Computed values

rhombohedral GeCl3 (#148) was studied in HSE06+D3, where its cell volume per atom equals 33.0 Å³ per atom.